Computed values

[r2SCAN with HSE06's shift] melt-quenched amorphous As43Te30Se17S10 (remark: a learned potential made the glass; this method failed a lab check: Tauc gap, between like materials): calculated Tauc gap = 1.02 eV